Ba2GeTe2F2 [P-4m2], Te-site Sb (SbTe), 1 in 8 by PET-MAD-S 1.6 (machine-learned potential) → substitution energy 1.30 eV
O1-NiO2 [P-3m1], In substituting for Ni, 1 in 9 by r2SCAN+D3(BJ) → substitution energy 0.89 eV
Ti5Ta [P-62m], Ta-site Hf (HfTa), 1 in 6 by r2SCAN+SOC (remark: doubtful: it includes the strain energy of another functional's geometry) → substitution energy -0.15 eV
ZrTaS2Te2 [P3m1], Ta-site Nb (NbTa), 1 in 4 by rVV10 → substitution energy -0.27 eV